Calculated properties

Calculations on Zr2SnGeO8 (space group P2/m) with WC (remark: doubtful: it includes the strain energy of another functional's geometry) yield a mixing energy relative to Sn3GeO8 and Zr3GeO8 in the P2/m structure of 8.485 meV per atom.